- GeInTe<sub>2</sub> in R-3m, no. 166: rev-vdW-DF2 (remark: without LO-TO splitting) ω<sub>max</sub>(Γ) 141 1/cm
- Ag4SiGeS6 in Cm: PET-OMat-S (machine-learned potential) polycrystalline shear modulus in the Voigt-Reuss-Hill approximation 15.46 GPa, Young's modulus E in the Hill approximation 42.18 GPa, ν<sub>VRH</sub> 0.364, aggregate compressional wave velocity V<sub>P</sub> 4.014 km s⁻¹, shear sound speed (polycrystalline) 1.855 km s⁻¹, elastic-constant Debye temperature T<sub>D</sub> 220.9 K
- ordered CdS<sub>0.75</sub>Te<sub>0.25</sub> in Cm, no. 8, -1.5% uniaxial deformation along [100], cell otherwise fixed: N12 calculated E<sub>g</sub> 0.64 eV
- CoGaPtZn in F-43m, no. 216: vdW-DF2 (remark: not the ground state) calculated E<sub>g</sub> 0.00 eV
- AlGa<sub>3</sub>P<sub>3</sub>Sb in R3m, no. 160, in the unit cell of Ga<sub>3</sub>AlP<sub>3</sub>As: HISS+SOC calculated E<sub>g</sub> 0.73 eV
- AsClTe in P6<sub>3</sub>mc, no. 186, ε_[1-100] = -1.2%, uniaxial: rVV10 (remark: without LO-TO splitting) ω<sub>max</sub>(Γ) 247 1/cm
- BeSeTe<sub>4</sub>Zn<sub>4</sub> in Imm2, no. 44: r²SCAN calculated lowest direct bandgap 1.932 eV
- Lu10CuAu in I4/mmm, +2.4% uniaxial strain along [001], other dimensions held: PET-OMAD-S (machine-learned potential) softest optical mode frequency at q = 0 (negative if unstable) 42.78 1/cm